First-principles data

Al on Ga's site with added H near the interface of amorphous SiO2 on β-Ga2O3(-201), 2.5 Å into β-Ga₂O₃ from interface 1 / HISS (remark: one site in one model; includes a wider rearrangement of the stack; its depth differs with its charge; not checked against measurements) / binding energy of H relative to a free H atom (positive if bound), charge state +2 before and after binding 3.51 eV / binding energy (positive if bound) relative to a free H atom (Fermi level at the VBM of β-Ga2O3) 5.58 eV
N_O-H complex near the a-Al₂O₃/a-InGaZnO₄ interface, z = 2.7 Å into amorphous Al₂O₃, with z = 0 at interface 1 / HSE (remark: one site in one model; includes a wider rearrangement of the stack; an unsure charge correction; the passivant doesn't stay bonded at the defect; its depth differs with its charge; not checked against measurements) / binding energy of H relative to a free H atom (positive if bound), charge state +5 before and after binding 3.90 eV / energy required to remove the H atom to a free atom, with the Fermi level at the VBM of amorphous InGaZnO₄ 5.01 eV / binding energy Eb referenced to an isolated H atom, positive for a bound state, for the Fermi level at the middle of the amorphous InGaZnO₄ band gap 3.90 eV